DFT results

rhombohedral Pd1 Pt1 S1 Te1 (space group R3m), isolated sheet, 4 layers by DFT-r2SCAN → near-Fermi-level density of states (DOS, window half-width ≈ 0.2 eV) 0.525 states/eV per atom
tetragonal WSi2, (110) surface plane, 6.8 Å film by DFT-PBE → near-Fermi-level density of states (DOS, window half-width ≈ 0.2 eV) 0.697 states/eV per atom
orthorhombic Co1 Ge1 Ni1 Si1 (space group Pmm2) by DFT-PBEsol → near-Fermi-level density of states (DOS, window half-width ≈ 0.2 eV) 0.520 states/eV per atom, mean Fermi speed 3.147 10⁵ m/s
ZrMoCN (space group P3m1), (11-20) surface, 7.5 Å film by DFT (LDA) → near-Fermi-level density of states (DOS, window half-width ≈ 0.2 eV) 0.556 states/eV per atom
orthorhombic P2 W1 (space group Cmc21), (010) surface plane, 16.8 Å film by DFT-PBEsol → near-Fermi-level density of states (DOS, window half-width ≈ 0.2 eV) 0.332 states/eV per atom
fluorite-type CoSi2, (111) surface plane, 9.2 Å film by DFT-PBEsol → near-Fermi-level density of states (DOS, window half-width ≈ 0.2 eV) 0.663 states/eV per atom
monoclinic Mo1 S6 Sn2 (space group C2/m) by r²SCAN+rVV10 → near-Fermi-level density of states (DOS, window half-width ≈ 0.2 eV) 0.288 states/eV per atom, spin polarisation near the Fermi level 43.46 %, largest local spin magnetic moment μ_spin 1.299 μB
orthorhombic Mo1 Ta2 (space group Fmmm), (001) surface plane, 20.4 Å film by DFT-PBE → near-Fermi-level density of states (DOS, window half-width ≈ 0.2 eV) 0.965 states/eV per atom